Calculated properties

With GGA-PBEsol, we obtain for a neutral Ti vacancy (7-fold site) in Ag2Ti2SiGe in Pmn21 (24-atom cell, from the pure elements) a formation enthalpy of 1.92 eV.
With MACE-MPA-0+D3(BJ) (machine-learned potential), we obtain for a neutral In vacancy (site 2 of 2) in Sc3In2AlN6 in P4mm (48-atom cell, from the pure elements) a formation enthalpy of 3.22 eV.
With MS2, we obtain for a neutral As vacancy (VAs) (site 1 of 2) in Al4PSbAs2 in I-4, no. 82 (32-atom supercell, referenced to the pure elements) (remark: doubtful: it includes the strain energy of another functional's geometry) a formation enthalpy of 4.19 eV.
With PET-OMat-S (machine-learned potential), we obtain for a neutral Si vacancy (VSi) in willemite-II Si3N4 (Si-rich limit, 28-atom supercell) a formation enthalpy of 10.09 eV.
Calculations on a neutral Se vacancy (VSe) (site 2 of 2) in ZrMoSe2Te2 in Pm, no. 6 (24-atom supercell, referenced to the pure elements) with PET-MAD-S 1.6 (machine-learned potential) (remark: doubtful: it includes the strain energy of another functional's geometry) yield a formation enthalpy of 2.98 eV.
With r²SCAN, we obtain for a neutral Se vacancy (VSe) in ZrOSe in P4/nmm, no. 129 (24-atom supercell, referenced to the pure elements) a formation enthalpy of 2.89 eV.
With RPBE, we obtain for a neutral Rh antisite on the Zn site (RhZn) in ZnRh2O4 spinel (56-atom supercell, referenced to the pure elements) (remark: doubtful: it includes the strain energy of another functional's geometry) a formation enthalpy of 3.25 eV.
With LDA, we obtain for a neutral Se-on-S antisite (next to 2 Hf and 1 Ti) in HfTiS2Se2 in Pm (24-atom cell, from the pure elements) (remark: doubtful: it includes the strain energy of another functional's geometry) a formation enthalpy of 0.61 eV.
With LDA, we obtain for a neutral O vacancy (VO) (next to 2 Hf and 1 Sn) in hafnium tin oxide (HfSnO4) in I41md, no. 109 (24-atom supercell, referenced to the pure elements) (remark: doubtful: it includes the strain energy of another functional's geometry) a formation enthalpy of 4.81 eV.
Calculations on a neutral As vacancy in Mg6As2BiSb in Fmm2 (30-atom cell, from the pure elements) with GGA-PBE yield a formation enthalpy of 3.12 eV.
Calculations on a neutral N vacancy (VN) in osbornite (TiN) (N-rich limit, 32-atom supercell) with GGA-PBE yield a formation enthalpy of 2.56 eV.
With LDA, we obtain for a neutral native Sn interstitial (Sn_i) in ordered SnS1.5Se0.5 in P3m1, no. 156 (24-atom supercell, referenced to the pure elements) a formation enthalpy of 0.64 eV.
Calculations on a neutral vanadium antisite on the Si site (next to 4 Sc, 2 Si and 3 V) in scandium vanadium silicide (ScVSi2) in Pmn21, no. 31 (32-atom supercell, referenced to the pure elements) with MACE-MPA-0 (machine-learned potential) yield a formation enthalpy of 1.58 eV.
With GGA-PBEsol, we obtain for a neutral As antisite on the Cd site (AsCd) (site 1 of 2) in Cd2SiGeAs4 in I-4, no. 82 (32-atom supercell, referenced to the pure elements) a formation enthalpy of 1.73 eV.
Calculations on a neutral Se vacancy (next to 2 Mo and 1 W) in WMoSe4 in Pmma (24-atom cell, from the pure elements) with MACE-MPA-0 (machine-learned potential) (remark: doubtful: it includes the strain energy of another functional's geometry) yield a formation enthalpy of 2.57 eV.
With MACE-MPA-0 (machine-learned potential), we obtain for a neutral In vacancy (VIn) (site 2 of 2) in defect chalcopyrite ZnIn2Se4 (in-plane strain: -1% biaxial, plane: (001), cell size: 35 atoms, μi = μi(pure element)) a formation enthalpy of 2.54 eV.